F3OV (Cmc21, #36) was studied in r2SCAN+rVV10, where its minimum vanadium–oxygen bond distance d_min equals 1.60 angstrom and its minimum vanadium–fluorine bond distance d_min equals 1.74 angstrom. Within r²SCAN, S2Sc2Se (Immm, #71) is found to have a minimum scandium–sulfur bond distance d_min of 2.56 angstrom and a minimum scandium–selenium bond distance d_min of 2.70 angstrom. AlTaO4 (Pbcn) was studied in r²SCAN, where its minimum aluminum–oxygen bond distance d_min equals 1.88 angstrom and its minimum tantalum–oxygen bond distance d_min equals 1.91 angstrom. Within r2SCAN+rVV10, Cl7In4Y (C2/m, #12) is found to have a minimum yttrium–chlorine bond distance d_min of 2.61 angstrom and a minimum indium–chlorine bond distance d_min of 2.75 angstrom. Within r2SCAN+rVV10, Ba2NiP (Imm2) is found to have a minimum nickel–phosphorus bond distance d_min of 2.16 angstrom, a minimum barium–nickel bond distance d_min of 3.07 angstrom and a minimum barium–phosphorus bond distance d_min of 3.13 angstrom. Within r²SCAN, O10P2Pb2U (P-1, #2) is found to have a minimum phosphorus–oxygen bond distance d_min of 1.52 angstrom, a minimum uranium–oxygen bond distance d_min of 1.79 angstrom and a minimum lead–oxygen bond distance d_min of 2.30 angstrom. β-PbO2 (P42/mnm) was studied in r²SCAN, where its minimum lead–oxygen bond distance d_min equals 2.17 angstrom. AuBaSr (C2/m, #12) was studied in r2SCAN+rVV10, where its minimum strontium–gold bond distance d_min equals 3.27 angstrom and its minimum barium–gold bond distance d_min equals 3.40 angstrom.